Calculated properties

Task: estimate the DFT (PBEsol) result for a neutral O vacancy (V$_{\mathrm{O}}$) (site 2 of 3) in AgRhP$_{2}$O$_{8}$ in C2/m, #12 (36-atom cell, μ$_{i}$ = μ$_{i}$(pure element)).
Answer: ΔE$_{f}$ 2.79 eV